Calculated properties

zinc blende GeC (F-43m)
functional: PBEsol
remark: doubtful: it includes the strain energy of another functional's geometry
mixing energy relative to C and Ge in the Fd-3m structure: 432.2 meV per atom

GeC3 (P-4m2)
functional: GFN1-xTB (tight binding)
remark: doubtful: the cell and its end members may not have kept one structure
mixing energy relative to C and Ge in the Fd-3m structure: 1199 meV per atom